## As1 Cs1 Pb1 (R3m, no. 160), (010) surface, 6.5 Å slab
PET-OMAD-S+D3(BJ) (machine-learned potential) results
surface energy: 0.53 J/m²

## NiCuIn3 (P3m1), Pb substituting for In (next to 3 Cu, 6 In and 2 Ni), 1 in 18
BEEF-vdW results
density of states within about 0.4 eV of the Fermi level: 0.300 states/eV per atom

## cotunnite-type MnF2 (Pnma)
HSE06 results
remark: not the ground state
formation energy: -2.81 eV per atom
experiment: MnF2 (P42/mnm): formation enthalpy -190 kcal/mol (298 K)

## Nb1 Ni7 (P-6m2, no. 187), neutral Nb antisite on the Ni site (Nb_Ni) (site 3 of 3), niobium-rich, 24 atoms/cell
PET-OMAD-S (machine-learned potential) results
formation energy: 0.15 eV

## Ag1 Au3 Pd3 (P6_3/m, no. 176), neutral Ag antisite on the Pd site (Ag_Pd), 28 atoms/cell
PBEsol results
remark: doubtful: the average over energy may be far from the value at the Fermi level itself, and can even change the other way
density of states within about 0.4 eV of the Fermi level: 0.605 states/eV per atom

## SrAl2 (P6/mmm)
PET-OMat-S (machine-learned potential) results
volume: 27.2 Å³ per atom

## Ni5 Pt3 (P4/mmm, no. 123), (110) surface, 9.4 Å slab
HSE06 results
remark: doubtful: it includes the strain energy of another functional's geometry
surface energy: 1.49 J/m²

## Pt1 Sr2 Zn1 (P2_1/m, no. 11), (100) surface, 11.5 Å slab
PBEsol results
remark: doubtful
density of states within about 0.2 eV of the Fermi level: 0.484 states/eV per atom

## Cu1 Ga2 Li1 Se4 (I-42m, no. 121)
PBEsol results
mean electron effective mass: 0.10 electron masses

## Co1 O6 Ra1 Te1 (P312, no. 149), neutral native Ra interstitial (Ra_i), 27 atoms/cell
r2SCAN results
largest shift of a host atom: 0.539 Å

## Al3 Ga1 Ge2 Rh4 (Cm, no. 8)
r2SCAN results
density of states within about 0.4 eV of the Fermi level: 0.399 states/eV per atom
energy of mixing from Rh2Ga2Ge and Rh2Al2Ge in the P-3m1 structure: -3.262 meV/atom

## Ca6 Ge3 Si1 Sr2 (Pm, no. 6)
PBEsol results
energy of mixing from SrCa3Ge2 and SrCa3Si2 in the Pmc21 structure: 0.304 meV/atom